Calculated properties

LAK on r2SCAN geometries gives Re-substituted β-Ga2O3 (C2/m, Re on Ga sites, Re/(Re+Ga) = 4.17 at.%, 1.6×10²¹ cm⁻³) (neutral dopant in a periodic supercell, site coordinated by 6 O, undoped r2SCAN lattice parameters, C_s site symmetry, without SOC) (remark: not checked against measurements; dopant states pin the Fermi level, so the carrier count is an estimate) a ⟨E⟩ − E_VBM of the lowest minority-spin Re d conduction-band level of 3.88 eV, an E_min(Re d, minority spin, CB) − E_VBM of 3.82 eV, a top of the lowest Re d level in the minority-spin channel of the conduction band above the valence band maximum of 3.91 eV, a lowest minority-spin CB Re d level occupation of 81 % and a Re site-projected fraction of the lowest minority-channel Re d-like CB state of 81 %.